Calculated properties

Formula, Space group, Theory, Calculated energy gap [eV]
La5P3Te, C2/m, HSE, 0.00
Y2Ni2S5, Cmc21, r²SCAN, 0.36